Simulation summary

Crystal  System  Functional  Remark  Quadrupole coupling C_Q of ¹⁷O [MHz]  Field-gradient asymmetry η
InGaZnO4 in the amorphous state  O atom (bonded to 1 In, 1 Ga and 1 Zn; to 1 In and 2 Ga without the defect; 2.22 Å from the defect) at an O vacancy (charge +2; the missing O was bonded to 3 In and 1 Zn; nearest metals Zn at 1.7 Å, In at 2.2 Å, In at 2.3 Å, Ga at 3.1 Å and Ga at 3.3 Å)  r2SCAN  such values missed their lab check; a learned potential made the glass; includes a lasting rearrangement of the glass  -4.44  0.59